Calculated properties

* V5Ga4 (I4/mmm), +2.25% biaxial strain in the (001) plane, other dimensions held: r2SCAN mean distance to the nearest neighbour 2.604 Å, shortest distance from V to its first shell of neighbours 2.578 Å, longest distance from V to its first shell of neighbours 3.024 Å
* intermetallic V4CrIr5 (P4/mmm): MACE-MPA-0 (machine-learned potential) volume 13.7 Å³ per atom
* intermetallic TiMoMn4 (F-43m): RPA@PBEsol (remark: doubtful: it includes the strain energy of another functional's geometry) formation energy -0.13 eV per atom
* intermetallic Ti5Co2 (C2/c), -2% uniaxial strain along [010]: r2SCAN (remark: doubtful: the average over energy may be far from the value at the Fermi level itself, and can even change the other way) density of states within about 0.4 eV of the Fermi level 0.867 states/eV per atom
* SiC (P3m1), -2% uniaxial strain along [1-100]: HSE06+BSE reflectance at 589 nm 21.01 %, refractive index at 589 nm 2.692 [measured: unstrained SiC (α, P63mc): refractive index 2.63]
* BeCd3SSe3 (P3m1): r2SCAN lowest optical phonon at the zone centre (negative if imaginary) 24.26 cm⁻¹
* VKHFI2 (Pmmm): SevenNet-0 (machine-learned potential) lowest optical phonon at the zone centre (negative if imaginary) 32.75 cm⁻¹
* intermetallic MnPt2Li (Fm-3m): WC (remark: not the ground state) density of states within about 0.2 eV of the Fermi level 0.380 states/eV per atom, mean Fermi velocity 3.725 10⁵ m/s, spin polarisation near the Fermi level 37.21 %, largest spin moment on one atom 3.441 μB